Crystal & Case & Theory & Nearest-neighbour F–Ga distance, charge state +3 [Å] & Nearest-neighbour F–Ga distance, charge state +1 [Å] & Nearest-neighbour F–Ga distance, charge state -1 [Å] \\
\hline
alpha-Ga2O3 & F interstitial & DD-RSH-CAM & 1.88 & 1.88 & 1.87 \\